DFT results

compound	space group	functional	lowest optical phonon at the zone centre (negative if imaginary) [cm⁻¹]
Zr2VC	P-6m2	PBEsol	-98.69